Calculated properties

Crystal & Symmetry & Case & Method & Remark & Electron affinity [eV] \\
\hline
orthorhombic Pr$_6$N$_3$S$_4$Br & #62 & (102)-oriented surface, S-terminated, with 2 Pr beneath, from the bulk band edges & DFT-r2SCAN & 4f levels left out & 3.05 \\
cubic sodium telluride & #225 & (110)-oriented surface, terminated by half a plane of Na$_2$Te, with Na$_2$Te beneath, from the bulk band edges & DFT-HSE06 & - & 2.18 \\
tetragonal Ag$_3$CuIn$_4$Te$_8$ & #81 & (001)-oriented surface, terminated by half a plane of Te, with AgIn, 2 Te, AgIn, 2 Te and CuIn beneath, from the bulk band edges & DFT-HSE06 & - & 3.82 \\
BaSi(PO4)2 & C2/m & (001) surface, ending in half a plane of Ba over O, from the bulk band edges & DFT-HSE06 & - & -2.67 \\